Simulation summary

[DFT-r2SCAN] cobalt gallium germanide Co4Ga3Ge in R3: largest atomic magnetic moment = 0.98 μ_B, μ_0M_s = 0.38 T, magnitude of the spin polarization at the Fermi level = 72 %, FM stabilisation energy against the most favourable competing order = 21 meV per magnetic atom
[r2SCANh] Ca7SbSi8Te8O48 in P1 (remark: the magnetic order is undecided): largest atomic magnetic moment = 0.15 μ_B, μ_0M_s = 0.01 T
[DFT-PBEsol] tin tungsten oxide Sn7WO16 in Immm (remark: the magnetic order is undecided): largest atomic magnetic moment = 0.24 μ_B, μ_0M_s = 0.02 T, magnitude of the spin polarization at the Fermi level = 29 %, FM stabilisation energy against the most favourable competing order = 4 meV per magnetic atom
[r2SCAN+U] yttrium nickel scandium fluoride Y7Ni4ScF32 in Cm (remark: the magnetic order is undecided): largest atomic magnetic moment = 1.74 μ_B, μ_0M_s = 0.00 T, FM stabilisation energy against the most favourable competing order = 0.0 meV per magnetic atom
[r2SCAN+U] GeVO5P in P-1: largest atomic magnetic moment = 1.54 μ_B, μ_0M_s = 0.00 T, FM stabilisation energy against the most favourable competing order = -1 meV per magnetic atom
[DFT-r2SCAN] cubic Mn7CaO12: largest atomic magnetic moment = 3.37 μ_B, μ_0M_s = 1.58 T, magnitude of the spin polarization at the Fermi level = 100 %, FM stabilisation energy against the most favourable competing order = 11 meV per magnetic atom
[r2SCAN+U] TiV2O4 in Cmmm: largest atomic magnetic moment = 2.11 μ_B, μ_0M_s = 0.00 T, FM stabilisation energy against the most favourable competing order = -213.2 meV per magnetic atom
[DFT-r2SCAN] nickel indium oxide NiInO3 in Pnma: largest atomic magnetic moment = 0.95 μ_B, μ_0M_s = 0.23 T, magnitude of the spin polarization at the Fermi level = 100 %, FM stabilisation energy against the most favourable competing order = 35 meV per magnetic atom
[r2SCAN+U] Ca24Co5GaO36 in P-3 (remark: the magnetic order is undecided): largest atomic magnetic moment = 1.10 μ_B, μ_0M_s = 0.09 T, magnitude of the spin polarization at the Fermi level = 94 %, FM stabilisation energy against the most favourable competing order = 2 meV per magnetic atom
[DFT-r2SCAN] bismuth nickel oxide BiNi2O4 in Fd-3m (remark: the magnetic order is undecided): largest atomic magnetic moment = 1.50 μ_B, μ_0M_s = 0.43 T, magnitude of the spin polarization at the Fermi level = 21 %, FM stabilisation energy against the most favourable competing order = 1 meV per magnetic atom
[DFT-HSE06] calcium titanium vanadium oxide Ca3TiV12O32 in C2/m (remark: the magnetic order is undecided): largest atomic magnetic moment = 1.45 μ_B, μ_0M_s = 0.11 T, FM stabilisation energy against the most favourable competing order = 1 meV per magnetic atom
[r2SCAN+U] hexavanadium tridecaoxide (V6O13) in C2/m (remark: the magnetic order is undecided): largest atomic magnetic moment = 0.80 μ_B, μ_0M_s = 0.21 T, magnitude of the spin polarization at the Fermi level = 100 %, FM stabilisation energy against the most favourable competing order = 1 meV per magnetic atom